DFT results

a shorted capacitor of wurtzite Al0.67Sc0.33N (0001) between Ti-ended TiN(111) electrodes, 8 cation planes thick, ordered alloy with zigzag chains of the rarer cation, rock-salt TiN strained to fit the film, abrupt single-domain model, with Al in place of all the outermost cations at its top interface, polarized toward the top interface by TASK on r2SCAN+rVV10 geometries (remark: not checked against measurements; the electrode is strained by up to 5.6%) -> change in conduction band offset at the top electrode relative to the stoichiometric interface -0.04 eV